At the HSE06 ΔSCF on r2SCAN+rVV10 geometries level, a surface Hf atom (bonded to 3 O and 4 F, and to F of the adsorbate; 2.1 Å below the adsorbate-free surface's top heavy atom) beside intact adsorbed BF3 on F-terminated m-HfO₂(1̄11) (18.3 F nm⁻²) (adsorbate coverage of 0.76 per nm²) (remark: its lab check passed, but had no case like this; the surface is metastable, as it has a lower form; a bond of the surface opens; less sure for a transition metal in a compound) shows an EB(Hf 4f7/2) − EB(substrate Hf 4f7/2) of 1.15 eV.

According to HSE06 ΔSCF on r2SCAN+rVV10 geometries, a Hf atom (in C2H7Cl2HfN2; bonded to 2 N and 2 Cl, and to 2 O of the surface) of the adsorbed product of the step O-HfCl3* + Me2NNH2 → O-HfCl2(NHNMe2)* + HCl (earlier: HfCl4 binds at O-H and loses Cl as HCl) on hydroxylated α-cristobalite SiO₂(101) (single silanols, 4.9 OH/nm²) (adsorbate coverage of 0.61 per nm²) (remark: not checked against measurements; the product may have lower forms; less sure for a transition metal in a compound) has a ΔEB(Hf 4f7/2) relative to Hf bound to 4 Cl in HfCl₄(g) of -1.93 eV.